Relaxed structures from a DFT study of these cases:
- (1,3-cyclohexadiene)(p-cymene)ruthenium adsorbed on hydroxylated monoclinic ZrO2(-111), with 4.5 bridging OH per nm²
- the reaction O-H* + Ru(cymene)(chd) → O-Ru(cymene)(chd·H)* (Ru(cymene)(chd) = (1,3-cyclohexadiene)(p-cymene)ruthenium) on hydroxylated monoclinic ZrO2(-111), with 4.5 bridging OH per nm²
- the reaction O-H* + Ru(cymene)(chd) → O-Ru(chd)(cymene·H)* (Ru(cymene)(chd) = (1,3-cyclohexadiene)(p-cymene)ruthenium) on hydroxylated monoclinic ZrO2(-111), with 4.5 bridging OH per nm²
- the reaction Ru(cymene)(chd) → Ru(cymene)* + chd (Ru(cymene)(chd) = (1,3-cyclohexadiene)(p-cymene)ruthenium) on hydroxylated monoclinic ZrO2(-111), with 4.5 bridging OH per nm²

They can include metastable forms and reference structures, such as a clean host or a free molecule. Learned potentials proposed many of the starting structures, and made any amorphous part.

A slab (C16H34O78RuZr36), relaxed in r2SCAN+rVV10 with the first 45 atoms held:
165
Lattice="11.9703 0 0 -4.9808 11.1149 0 0 0 32.5" pbc="T T F"
H 0.136 2.003 6.001
H 6.455 5.707 6.001
H 0.808 9.414 6
H 7.439 2.71 6.131
H 1.79 6.416 6.131
H -3.862 10.115 6.135
O -0.314 2.757 6.399
O 6.005 6.461 6.4
O 0.357 10.167 6.4
O 7.946 3.331 6.665
O 2.297 7.037 6.664
O -3.355 10.739 6.665
O 10.665 0.424 7.316
O 5.014 4.129 7.315
O -0.636 7.834 7.316
O 4.15 0.677 7.63
O 8.146 0.699 7.563
Zr 9.684 2.355 7.648
O -1.501 4.382 7.631
O 2.496 4.404 7.561
Zr 4.033 6.059 7.648
O -3.154 8.109 7.562
O 4.819 8.087 7.63
Zr -1.617 9.764 7.648
Zr 3.741 2.632 8.046
Zr -1.91 6.337 8.046
Zr 4.411 10.042 8.046
Zr 6.226 0.108 8.101
Zr 0.575 3.813 8.1
Zr 6.894 7.518 8.101
O 1.75 2.014 8.175
O 8.07 5.719 8.178
O 2.42 9.424 8.178
Zr 0.501 0.4 8.405
Zr 6.821 4.106 8.405
Zr 1.17 7.811 8.405
O 5.89 2.14 8.743
O 0.24 5.845 8.743
O 6.559 9.55 8.743
O -0.659 2.231 9.026
O 5.661 5.936 9.027
O 0.01 9.641 9.027
O 8.57 3.07 9.241
O 2.919 6.775 9.241
O -2.731 10.48 9.24
O 3.798 3.016 9.986
O -1.853 6.721 9.989
O 4.468 10.423 9.988
O 6.685 0.196 10.315
O 1.032 3.901 10.316
O 7.357 7.606 10.32
O 0.242 0.315 10.545
O 6.561 4.02 10.546
O 0.909 7.726 10.546
Zr 5.562 2.03 10.843
Zr -0.093 5.738 10.847
Zr 6.233 9.44 10.844
O 4.244 0.465 11.004
O -1.406 4.168 11.011
O 4.916 7.874 11.007
Zr -0.285 2.341 11.17
Zr 6.036 6.046 11.17
Zr 0.387 9.751 11.168
Zr 8.618 3.555 11.264
Zr 2.968 7.267 11.262
Zr -2.682 10.968 11.261
O 9.742 1.725 11.421
O 4.093 5.433 11.423
O -1.556 9.137 11.429
Zr 8.423 0.159 11.583
Zr 2.773 3.866 11.578
Zr -2.874 7.567 11.592
O 1.774 1.878 11.883
O 8.096 5.578 11.887
O 2.443 9.289 11.881
O 7.3 1.994 12.111
O 1.653 5.698 12.104
O -3.997 9.405 12.115
O 4.535 2.881 12.436
O -1.121 6.576 12.449
O 5.213 10.289 12.439
O -0.228 2.839 13.199
O 6.095 6.546 13.197
O 0.457 10.28 13.191
O 8.994 3.653 13.399
O 3.354 7.374 13.391
O -2.304 11.082 13.395
O 8.107 0.052 13.684
O 2.445 3.759 13.683
O -3.21 7.457 13.697
Zr 1.527 1.788 14.024
Zr 7.85 5.483 14.025
Zr 2.2 9.194 14.03
O 0.934 7.576 14.185
O 0.27 0.184 14.253
Zr 7.761 2.081 14.332
O 6.587 3.889 14.254
Zr 2.106 5.793 14.311
Zr -3.535 9.498 14.327
Zr 4.597 3.269 14.372
Zr -1.051 6.97 14.393
Zr 5.274 10.676 14.374
O 5.83 1.511 14.848
O 9.84 1.515 14.812
Zr -1.353 3.537 14.792
O 4.184 5.228 14.804
Zr 4.972 7.243 14.785
O -1.475 8.933 14.789
Zr -0.674 10.964 14.767
O 0.2 5.198 14.878
O 6.519 8.909 14.884
O 3.32 1.776 15.124
O -2.324 5.46 15.117
O 4.004 9.175 15.115
O 1.055 9.97 15.684
O 0.395 2.568 15.771
O 6.717 6.269 15.769
O 8.634 3.138 16.037
O 2.981 6.863 16.011
O -2.657 10.561 16.037
H 0.901 3.219 16.27
H 7.219 6.924 16.265
H 1.867 0.203 16.422
H 8.18 3.895 16.424
H 2.571 7.611 16.462
H 0.268 7.621 16.621
H 1.078 9.678 16.615
H 6.608 0.674 17.143
H 3.504 10.17 17.222
H -1.162 6.979 17.444
H 4.936 8.514 17.453
C -0.2 7.492 17.606
H -1.038 9.526 17.581
H 1.569 6.271 17.939
C 6.969 0.332 18.107
C 3.058 10.513 18.149
H 4.656 1.663 18.243
C -0.44 8.866 18.206
H 3.915 7.451 18.43
C 4.816 8.064 18.444
C 0.72 6.66 18.507
H 6.085 10.528 18.505
H 5.676 7.415 18.621
H 0.184 5.785 18.901
C 5.198 1.776 19.184
H 5.576 2.802 19.226
C 6.326 0.796 19.273
Ru 1.32 9.64 19.261
C 3.534 10.044 19.402
C 4.746 9.149 19.512
C 6.006 10.023 19.472
C -0.666 8.985 19.617
H 6.901 9.413 19.608
C 1.213 7.51 19.665
H 4.493 1.646 20.006
H -1.396 9.662 20.049
H 2.037 7.078 20.231
H 5.987 10.79 20.249
C 0.244 8.246 20.425
C 6.763 0.266 20.516
H 4.696 8.661 20.492
C 2.896 10.504 20.579
H 6.257 0.558 21.43
H 0.248 8.332 21.506
H 3.222 10.118 21.539

A slab (C16H34O78RuZr36), relaxed in r2SCAN+rVV10 with the first 45 atoms held:
165
Lattice="11.9703 0 0 -4.9808 11.1149 0 0 0 32.5" pbc="T T F"
H 0.136 2.003 6.001
H 6.455 5.707 6.001
H 0.808 9.414 6
H 7.439 2.71 6.131
H 1.79 6.416 6.131
H -3.862 10.115 6.135
O -0.314 2.757 6.399
O 6.005 6.461 6.4
O 0.357 10.167 6.4
O 7.946 3.331 6.665
O 2.297 7.037 6.664
O -3.355 10.739 6.665
O 10.665 0.424 7.316
O 5.014 4.129 7.315
O -0.636 7.834 7.316
O 4.15 0.677 7.63
O 8.146 0.699 7.563
Zr 9.684 2.355 7.648
O -1.501 4.382 7.631
O 2.496 4.404 7.561
Zr 4.033 6.059 7.648
O -3.154 8.109 7.562
O 4.819 8.087 7.63
Zr -1.617 9.764 7.648
Zr 3.741 2.632 8.046
Zr -1.91 6.337 8.046
Zr 4.411 10.042 8.046
Zr 6.226 0.108 8.101
Zr 0.575 3.813 8.1
Zr 6.894 7.518 8.101
O 1.75 2.014 8.175
O 8.07 5.719 8.178
O 2.42 9.424 8.178
Zr 0.501 0.4 8.405
Zr 6.821 4.106 8.405
Zr 1.17 7.811 8.405
O 5.89 2.14 8.743
O 0.24 5.845 8.743
O 6.559 9.55 8.743
O -0.659 2.231 9.026
O 5.661 5.936 9.027
O 0.01 9.641 9.027
O 8.57 3.07 9.241
O 2.919 6.775 9.241
O -2.731 10.48 9.24
O 3.797 3.012 9.99
O -1.853 6.717 9.988
O 4.465 10.423 9.988
O 6.685 0.197 10.321
O 1.037 3.901 10.318
O 7.353 7.604 10.315
O 0.242 0.315 10.546
O 6.562 4.02 10.546
O 0.911 7.725 10.547
Zr 5.56 2.032 10.847
Zr -0.087 5.735 10.845
Zr 6.23 9.44 10.844
O 4.246 0.465 11.016
O -1.404 4.17 11.007
O 4.915 7.873 11.014
Zr -0.282 2.341 11.167
Zr 6.036 6.045 11.169
Zr 0.386 9.751 11.172
Zr 8.62 3.558 11.26
Zr 2.967 7.261 11.263
Zr -2.682 10.964 11.262
O 9.742 1.726 11.418
O 4.091 5.432 11.418
O -1.559 9.134 11.417
Zr 8.425 0.159 11.587
Zr 2.777 3.865 11.591
Zr -2.877 7.569 11.582
O 1.781 1.874 11.883
O 8.096 5.582 11.882
O 2.444 9.285 11.887
O 7.304 1.997 12.115
O 1.651 5.698 12.115
O -4.002 9.4 12.106
O 4.548 2.893 12.446
O -1.109 6.588 12.441
O 5.207 10.29 12.442
O -0.222 2.841 13.188
O 6.097 6.54 13.196
O 0.436 10.238 13.2
O 8.997 3.668 13.39
O 3.34 7.36 13.396
O -2.31 11.056 13.393
O 8.094 0.047 13.692
O 2.446 3.754 13.697
O -3.205 7.461 13.686
Zr 1.524 1.774 14.014
Zr 7.849 5.488 14.02
Zr 2.192 9.191 14.025
O 0.262 0.175 14.244
Zr 7.769 2.085 14.324
O 6.598 3.884 14.275
Zr 2.119 5.787 14.331
O 0.94 7.586 14.27
Zr -3.54 9.491 14.324
Zr 4.611 3.253 14.392
Zr -1.049 6.97 14.38
Zr 5.266 10.671 14.38
O 5.847 1.484 14.841
O 9.839 1.52 14.782
Zr -1.344 3.549 14.778
O 4.197 5.222 14.795
Zr 4.97 7.243 14.784
O -1.469 8.924 14.816
Zr -0.683 10.95 14.795
O 0.194 5.196 14.872
O 6.511 8.901 14.873
O 3.322 1.748 15.085
O -2.324 5.477 15.114
O 3.993 9.162 15.105
O 0.381 2.547 15.761
O 6.717 6.274 15.774
O 1.058 9.973 15.765
O 8.688 3.163 16.019
O 3.008 6.841 16.042
O -2.689 10.548 16.033
H 0.891 3.167 16.293
H 7.227 6.931 16.26
H 1.523 10.634 16.292
H 1.81 0.186 16.394
H 8.229 3.925 16.393
H 2.556 7.599 16.429
H 2.792 3.771 16.679
H 3.367 10.653 17.069
H 8.992 1.173 17.348
C 3.048 3.718 17.744
C 8.753 0.22 17.824
H 5.696 4.475 17.853
C 4.251 2.85 17.965
C 5.563 3.407 17.99
H 3.14 0.982 18.094
C 4.121 1.439 18.122
H 3.227 4.74 18.074
H 4.703 10.882 18.18
C 6.668 2.598 18.346
H 2.186 3.314 18.28
C 5.249 0.635 18.428
H 7.638 3.061 18.489
C 6.549 1.193 18.575
H 0.107 10.699 18.634
H 2.013 9.487 18.866
C 7.772 0.396 18.988
C 2.445 10.164 19.609
H 8.277 1.001 19.75
Ru 5.146 2.288 19.896
H 3.346 9.688 19.998
H 1.732 10.276 20.428
H 4.507 4.66 21.337
H 2.767 2.776 21.384
H 6.908 3.924 21.39
H 3.722 0.437 21.482
C 3.823 2.583 21.536
C 4.789 3.628 21.518
C 4.399 1.273 21.646
C 6.146 3.176 21.597
H 7.51 1.691 22.3
H 5.921 0.038 22.521
C 6.55 2.118 22.604
C 5.478 1.024 22.684
H 6.718 2.577 23.587
H 5.027 0.993 23.684

A slab (C16H34O78RuZr36), relaxed in r2SCAN+rVV10 with the first 45 atoms held:
165
Lattice="11.9703 0 0 -4.9808 11.1149 0 0 0 32.5" pbc="T T F"
H 0.136 2.003 6.001
H 6.455 5.707 6.001
H 0.808 9.414 6
H 7.439 2.71 6.131
H 1.79 6.416 6.131
H -3.862 10.115 6.135
O -0.314 2.757 6.399
O 6.005 6.461 6.4
O 0.357 10.167 6.4
O 7.946 3.331 6.665
O 2.297 7.037 6.664
O -3.355 10.739 6.665
O 10.665 0.424 7.316
O 5.014 4.129 7.315
O -0.636 7.834 7.316
O 4.15 0.677 7.63
O 8.146 0.699 7.563
Zr 9.684 2.355 7.648
O -1.501 4.382 7.631
O 2.496 4.404 7.561
Zr 4.033 6.059 7.648
O -3.154 8.109 7.562
O 4.819 8.087 7.63
Zr -1.617 9.764 7.648
Zr 3.741 2.632 8.046
Zr -1.91 6.337 8.046
Zr 4.411 10.042 8.046
Zr 6.226 0.108 8.101
Zr 0.575 3.813 8.1
Zr 6.894 7.518 8.101
O 1.75 2.014 8.175
O 8.07 5.719 8.178
O 2.42 9.424 8.178
Zr 0.501 0.4 8.405
Zr 6.821 4.106 8.405
Zr 1.17 7.811 8.405
O 5.89 2.14 8.743
O 0.24 5.845 8.743
O 6.559 9.55 8.743
O -0.659 2.231 9.026
O 5.661 5.936 9.027
O 0.01 9.641 9.027
O 8.57 3.07 9.241
O 2.919 6.775 9.241
O -2.731 10.48 9.24
O 3.789 2.997 9.999
O -1.845 6.726 9.989
O 4.458 10.421 9.981
O 6.678 0.201 10.307
O 1.037 3.89 10.333
O 7.349 7.59 10.304
O 0.249 0.325 10.539
O 6.562 4.018 10.546
O 0.913 7.719 10.542
Zr 5.554 2.029 10.849
Zr 6.23 9.439 10.841
Zr -0.094 5.738 10.864
O 4.241 0.462 11.043
O -1.401 4.177 11.029
O 4.92 7.876 11.047
Zr 0.403 9.737 11.125
Zr -0.28 2.337 11.175
Zr 6.043 6.036 11.166
Zr 8.617 3.566 11.262
Zr 2.973 7.25 11.259
Zr -2.692 10.951 11.284
O 9.732 1.75 11.399
O 4.081 5.419 11.401
O -1.538 9.142 11.448
Zr 8.427 0.176 11.576
Zr 2.773 3.849 11.608
Zr -2.873 7.575 11.577
O 1.775 1.848 11.93
O 8.108 5.59 11.89
O 2.462 9.281 11.867
O 7.299 2.003 12.116
O 1.654 5.687 12.124
O -4.006 9.395 12.061
O 5.243 10.402 12.402
O 4.545 2.888 12.465
O -1.1 6.613 12.462
O 0.506 10.292 13.133
O -0.233 2.795 13.208
O 6.07 6.433 13.183
O 8.977 3.667 13.405
O 3.332 7.362 13.396
O -2.397 11.023 13.485
O 8.106 0.042 13.674
O 2.428 3.724 13.724
O -3.163 7.48 13.678
Zr 7.819 5.496 14.043
Zr 2.233 9.175 14.023
Zr 1.5 1.762 14.081
O 0.912 7.608 14.212
Zr 7.792 2.097 14.336
Zr 2.085 5.781 14.329
Zr 4.586 3.249 14.409
O 6.592 3.89 14.364
Zr -1.078 7.028 14.417
Zr -3.631 9.406 14.42
Zr 5.241 10.659 14.359
O 6.343 8.828 14.457
O 0.283 0.141 14.592
Zr -0.563 10.973 14.637
O 5.849 1.502 14.798
O 9.827 1.524 14.8
Zr -1.354 3.583 14.786
O 0.151 5.225 14.795
O 4.172 5.204 14.796
Zr 4.965 7.235 14.762
O -1.506 9.089 14.993
O 3.324 1.678 15.146
O -2.334 5.505 15.112
O 3.975 9.188 15.154
O 6.751 6.422 15.741
O 1.092 10.022 15.671
O 0.346 2.632 15.787
O 2.964 6.842 16.017
O 8.703 3.165 16.054
H 7.276 7.167 16.119
H 0.083 1.87 16.318
H 8.26 3.932 16.437
O -3.828 8.809 16.38
H 0.211 7.489 16.482
H 1.064 9.584 16.539
H 2.555 7.532 16.56
H -2.996 8.757 16.861
H 2.906 10.705 16.991
H -1.325 7.047 17.273
C -0.28 7.351 17.454
H 6.058 1.116 17.593
H 1.214 5.782 17.601
H 4.264 8.75 17.574
H -0.7 9.507 17.643
C 2.995 10.422 18.032
C 0.473 6.271 18.236
H 5.546 7.01 18.226
C -0.227 8.684 18.18
C 3.761 9.288 18.363
H 3.93 6.367 18.54
C 6.439 1.231 18.61
H 7.054 2.137 18.622
H -0.218 5.483 18.565
C 7.257 0.041 19.008
C 4.877 6.638 19.007
Ru 1.693 8.984 19.201
H 5.598 1.381 19.289
H 5.34 5.735 19.409
C 1.151 6.889 19.444
C -0.377 8.722 19.606
C 3.856 8.857 19.717
H 6.594 8.668 19.792
H 1.883 6.25 19.934
C 4.699 7.669 20.118
H -0.938 9.488 20.128
C 0.382 7.739 20.302
C 2.381 10.729 20.359
C 6.065 8.167 20.606
C 3.195 9.623 20.709
H 6.679 7.329 20.941
H 4.187 7.189 20.961
H 6.812 0.143 21.129
H 0.442 7.731 21.384
H 5.964 8.873 21.433
H 3.245 9.299 21.743

A slab (C16H34O78RuZr36), relaxed in r2SCAN+rVV10 with the first 45 atoms held:
165
Lattice="11.9703 0 0 -4.9808 11.1149 0 0 0 32.5" pbc="T T F"
H 0.136 2.003 6.001
H 6.455 5.707 6.001
H 0.808 9.414 6
H 7.439 2.71 6.131
H 1.79 6.416 6.131
H -3.862 10.115 6.135
O -0.314 2.757 6.399
O 6.005 6.461 6.4
O 0.357 10.167 6.4
O 7.946 3.331 6.665
O 2.297 7.037 6.664
O -3.355 10.739 6.665
O 10.665 0.424 7.316
O 5.014 4.129 7.315
O -0.636 7.834 7.316
O 4.15 0.677 7.63
O 8.146 0.699 7.563
Zr 9.684 2.355 7.648
O -1.501 4.382 7.631
O 2.496 4.404 7.561
Zr 4.033 6.059 7.648
O -3.154 8.109 7.562
O 4.819 8.087 7.63
Zr -1.617 9.764 7.648
Zr 3.741 2.632 8.046
Zr -1.91 6.337 8.046
Zr 4.411 10.042 8.046
Zr 6.226 0.108 8.101
Zr 0.575 3.813 8.1
Zr 6.894 7.518 8.101
O 1.75 2.014 8.175
O 8.07 5.719 8.178
O 2.42 9.424 8.178
Zr 0.501 0.4 8.405
Zr 6.821 4.106 8.405
Zr 1.17 7.811 8.405
O 5.89 2.14 8.743
O 0.24 5.845 8.743
O 6.559 9.55 8.743
O -0.659 2.231 9.026
O 5.661 5.936 9.027
O 0.01 9.641 9.027
O 8.57 3.07 9.241
O 2.919 6.775 9.241
O -2.731 10.48 9.24
O 3.795 3.012 9.988
O -1.854 6.716 9.988
O 4.467 10.422 9.988
O 6.685 0.196 10.319
O 1.034 3.9 10.317
O 7.355 7.605 10.318
O 0.243 0.315 10.546
O 6.561 4.02 10.545
O 0.911 7.725 10.547
Zr 5.561 2.032 10.845
Zr -0.089 5.735 10.844
Zr 6.233 9.439 10.843
O 4.247 0.464 11.018
O -1.403 4.168 11.014
O 4.916 7.874 11.014
Zr -0.283 2.34 11.17
Zr 6.036 6.045 11.17
Zr 0.387 9.749 11.171
Zr 8.62 3.557 11.261
Zr 2.968 7.263 11.264
Zr -2.681 10.967 11.263
O 9.743 1.725 11.42
O 4.09 5.433 11.418
O -1.56 9.135 11.418
Zr 8.425 0.158 11.584
Zr 2.774 3.866 11.585
Zr -2.877 7.569 11.587
O 1.776 1.876 11.887
O 8.095 5.578 11.887
O 2.446 9.286 11.886
O 7.304 1.996 12.111
O 1.65 5.699 12.112
O -3.998 9.405 12.113
O 4.54 2.894 12.437
O -1.111 6.587 12.44
O 5.214 10.292 12.438
O -0.227 2.833 13.199
O 6.092 6.535 13.198
O 0.441 10.228 13.2
O 8.994 3.657 13.396
O 3.34 7.365 13.397
O -2.304 11.072 13.397
O 8.102 0.048 13.686
O 2.443 3.754 13.69
O -3.209 7.458 13.688
Zr 1.528 1.78 14.027
Zr 7.845 5.484 14.027
Zr 2.189 9.194 14.028
O 0.272 0.177 14.259
Zr 7.768 2.08 14.323
O 6.591 3.88 14.282
Zr 2.116 5.789 14.329
O 0.939 7.584 14.265
Zr -3.531 9.495 14.33
Zr 4.596 3.26 14.378
Zr -1.05 6.968 14.378
Zr 5.276 10.667 14.374
O 5.831 1.479 14.793
O 9.84 1.51 14.808
Zr -1.346 3.549 14.785
O 4.187 5.224 14.792
Zr 4.97 7.241 14.789
O -1.467 8.922 14.794
Zr -0.676 10.957 14.79
O 0.191 5.194 14.869
O 6.515 8.903 14.869
O 3.321 1.768 15.12
O -2.326 5.472 15.115
O 3.997 9.168 15.108
O 0.384 2.558 15.77
O 6.712 6.271 15.767
O 1.056 9.98 15.764
O 8.666 3.155 16.025
O 3.001 6.84 16.039
O -2.639 10.551 16.035
H 0.897 3.163 16.317
H 7.216 6.903 16.29
H 1.9 0.188 16.445
H 8.205 3.902 16.426
H 2.539 7.585 16.439
H 1.498 10.547 16.415
H 6.061 2.49 16.914
H 3.344 9.983 17.104
H 9.538 1.05 17.22
H 4.656 0.441 17.628
C 5.852 2.276 17.955
C 9.146 0.592 18.124
C 3.425 10.505 18.051
H 1.465 8.632 18.216
C 5.102 1.128 18.344
H -0.18 1.712 18.359
H 9.76 3.12 18.447
H 7.163 3.748 18.788
Ru 7.105 0.932 19.046
C 6.428 2.988 19.051
H 2.729 7.784 19.119
C 2.065 8.654 19.129
H 0.163 3.216 19.228
C 2.848 9.929 19.216
C 9.283 1.286 19.349
C -0.411 2.286 19.258
C 10.058 2.585 19.358
C 5.068 0.912 19.759
H 1.388 8.551 19.978
H -0.076 1.713 20.127
H 4.93 4.153 20.064
H -0.311 11.067 20.085
C 5.592 3.303 20.276
H -1.727 4.446 20.432
C 3.035 10.603 20.449
C 8.729 0.706 20.529
C 9.764 3.474 20.56
C 4.785 2.069 20.697
H 3.708 2.288 20.705
H 8.692 3.632 20.685
H 6.251 3.626 21.087
H 2.564 10.206 21.342
H 8.814 1.211 21.481
H 10.158 3.038 21.482
H 5.043 1.771 21.716

A slab (C16H34O78RuZr36), relaxed in r2SCAN+rVV10 with the first 45 atoms held:
165
Lattice="11.9703 0 0 -4.9808 11.1149 0 0 0 32.5" pbc="T T F"
H 0.136 2.003 6.001
H 6.455 5.707 6.001
H 0.808 9.414 6
H 7.439 2.71 6.131
H 1.79 6.416 6.131
H -3.862 10.115 6.135
O -0.314 2.757 6.399
O 6.005 6.461 6.4
O 0.357 10.167 6.4
O 7.946 3.331 6.665
O 2.297 7.037 6.664
O -3.355 10.739 6.665
O 10.665 0.424 7.316
O 5.014 4.129 7.315
O -0.636 7.834 7.316
O 4.15 0.677 7.63
O 8.146 0.699 7.563
Zr 9.684 2.355 7.648
O -1.501 4.382 7.631
O 2.496 4.404 7.561
Zr 4.033 6.059 7.648
O -3.154 8.109 7.562
O 4.819 8.087 7.63
Zr -1.617 9.764 7.648
Zr 3.741 2.632 8.046
Zr -1.91 6.337 8.046
Zr 4.411 10.042 8.046
Zr 6.226 0.108 8.101
Zr 0.575 3.813 8.1
Zr 6.894 7.518 8.101
O 1.75 2.014 8.175
O 8.07 5.719 8.178
O 2.42 9.424 8.178
Zr 0.501 0.4 8.405
Zr 6.821 4.106 8.405
Zr 1.17 7.811 8.405
O 5.89 2.14 8.743
O 0.24 5.845 8.743
O 6.559 9.55 8.743
O -0.659 2.231 9.026
O 5.661 5.936 9.027
O 0.01 9.641 9.027
O 8.57 3.07 9.241
O 2.919 6.775 9.241
O -2.731 10.48 9.24
O 3.796 3.011 9.987
O -1.852 6.72 9.986
O 4.467 10.422 9.992
O 6.687 0.195 10.32
O 1.035 3.899 10.316
O 7.352 7.61 10.319
O 0.242 0.316 10.545
O 6.56 4.018 10.545
O 0.911 7.725 10.546
Zr 5.563 2.029 10.843
Zr -0.088 5.735 10.843
Zr 6.226 9.445 10.853
O 4.247 0.463 11.01
O -1.403 4.169 11.007
O 4.914 7.875 11.016
Zr -0.284 2.339 11.168
Zr 6.036 6.045 11.17
Zr 0.388 9.751 11.171
Zr 8.62 3.558 11.258
Zr 2.968 7.26 11.263
Zr -2.68 10.968 11.261
O 9.742 1.727 11.419
O 4.091 5.428 11.418
O -1.558 9.137 11.421
Zr 8.431 0.156 11.593
Zr 2.773 3.862 11.584
Zr -2.877 7.571 11.581
O 1.774 1.873 11.886
O 8.096 5.583 11.874
O 2.447 9.284 11.886
O 7.305 1.992 12.112
O 1.651 5.696 12.11
O -3.997 9.411 12.114
O 4.532 2.874 12.437
O -1.114 6.582 12.437
O 5.215 10.301 12.459
O -0.224 2.838 13.196
O 6.094 6.534 13.196
O 0.441 10.246 13.198
O 9 3.671 13.387
O 3.347 7.358 13.394
O -2.308 11.073 13.398
O 8.096 0.048 13.698
O 2.442 3.752 13.69
O -3.207 7.459 13.681
Zr 1.526 1.78 14.026
Zr 7.849 5.485 14.012
Zr 2.197 9.186 14.025
O 6.585 3.878 14.219
O 0.938 7.58 14.241
O 0.267 0.181 14.288
Zr 7.76 2.088 14.312
Zr 2.116 5.788 14.328
Zr -3.535 9.497 14.32
Zr 4.599 3.261 14.373
Zr -1.05 6.969 14.374
Zr 5.261 10.673 14.415
O 9.829 1.537 14.796
Zr -1.349 3.552 14.776
O 4.186 5.216 14.793
Zr 4.97 7.244 14.785
O -1.469 8.924 14.795
O 6.507 8.892 14.833
Zr -0.676 10.952 14.791
O 5.842 1.496 14.862
O 0.191 5.196 14.868
O 3.323 1.764 15.119
O -2.327 5.476 15.115
O 3.989 9.16 15.112
O 1.06 9.948 15.75
O 0.381 2.56 15.773
O 6.708 6.226 15.755
O 8.625 3.179 16.016
O 3.005 6.841 16.032
O -2.63 10.559 16.035
H 0.887 3.186 16.302
H 1.919 0.218 16.416
H 8.176 3.949 16.383
H 7.231 6.75 16.371
H 2.568 7.598 16.44
H 1.567 10.497 16.357
H 11.334 0.327 17.003
H 7.029 8.475 17.123
H 6.232 1.138 17.424
H 9.309 1.646 17.476
C 5.585 11.008 17.643
C 9.415 0.677 17.95
H -4.016 9.646 18.031
C 7.085 8.991 18.085
C 5.828 9.771 18.316
C 6.053 0.775 18.442
H 7.731 2.948 18.35
H 0.848 10.821 18.409
H 5.165 1.291 18.815
C 8.467 0.251 18.915
H 7.242 8.263 18.881
C 4.82 9.284 19.192
C 7.266 1.073 19.329
H 0.009 2.546 19.313
C 7.544 2.571 19.357
C 3.708 10.087 19.518
H 4.967 8.34 19.704
Ru 10.492 0.209 19.831
H 6.684 3.108 19.762
H 8.419 2.791 19.97
H 1.321 0.548 20.144
C -0.362 2.019 20.191
H 7.022 0.754 20.35
H 3.021 9.748 20.286
C 0.388 0.864 20.599
H 10.33 3.638 20.784
C -0.983 2.903 21.257
C 11.698 0.077 21.584
H -0.197 3.481 21.761
H 7.119 10.241 21.915
C 10.408 0.574 21.963
H 9.143 2.275 22.222
C 10.212 2.046 22.265
H 4.817 11.016 22.563
H 10.529 2.267 23.293
